Within r²SCAN+rVV10, VCo3P3 (No. 36) (non-spin-polarized) is found to have a formation energy of -0.54 eV per atom.